MnCu4Al5 (space group P4/mmm, no. 123) | MS-PBEl | DOS within ~0.2 eV of EF 0.256 states/eV per atom | max. atomic spin moment ms 1.185 Bohr magnetons
TaRh3 (space group P6_3/mmc, no. 194) | DFT-r2SCAN | DOS within ~0.2 eV of EF 0.644 states/eV per atom
Pt2B (space group P6_3/mmc, no. 194) | r2SCAN-L | DOS within ~0.2 eV of EF 0.560 states/eV per atom
MnZn2InN (space group P4/mmm, no. 123) | DFT-PBEsol (remark: doubtful) | DOS within ~0.2 eV of EF 0.430 states/eV per atom | degree of spin polarisation around EF 9.42 % | max. atomic spin moment ms 2.794 Bohr magnetons